DFT (r2SCAN) run on CuMoO4-III (P-1), at 300 K finished: median v_g of heat-carrying phonons along the κ_max direction = 2.5 km s⁻¹, median τ_ph (heat carriers, highest-κ direction) = 8.8 ps
r2SCAN+rVV10 run on Pt₂Se₃S (No. 164), at a temperature of 600 K finished: median heat-carrier speed in the least thermally conductive direction = 0.68 km s⁻¹, median τ of heat-carrying phonons along the direction of lowest κ = 28 ps
r2SCAN+rVV10 run on RbCdBr₃ (rubidium cadmium bromide) (No. 62), at a temperature of 300 K finished: median v_g of heat-carrying phonons along the κ_max direction = 1.1 km s⁻¹, median τ_ph (heat carriers, highest-κ direction) = 4.2 ps
r2SCAN+rVV10 run on GePS (Pnna), at 300 K finished: median v_g of heat-carrying phonons along the κ_max direction = 2.5 km s⁻¹, median τ_ph (heat carriers, highest-κ direction) = 23 ps
r2SCAN+rVV10 run on Cs2Ni3Se4 (Fmmm), at 300 K finished: median heat-carrier speed in the least thermally conductive direction = 1.1 km s⁻¹, median τ of heat-carrying phonons along the direction of lowest κ = 26 ps
DFT (r2SCAN) run on Ca2BN2H (Pnma), at 600 K finished: median v_g of heat-carrying phonons along the κ_max direction = 2.5 km s⁻¹, median τ_ph (heat carriers, highest-κ direction) = 1.3 ps
DFT (r2SCAN) run on Sm₂(CN₂)₃ (No. 12), at a temperature of 600 K finished: median v_g of heat-carrying phonons along the κ_max direction = 2.8 km s⁻¹, median τ_ph (heat carriers, highest-κ direction) = 4.3 ps
r2SCAN+rVV10 run on orthorhombic copper germanate, at a temperature of 600 K finished: median v_g of heat-carrying phonons along the κ_max direction = 3.1 km s⁻¹, median τ_ph (heat carriers, highest-κ direction) = 1.9 ps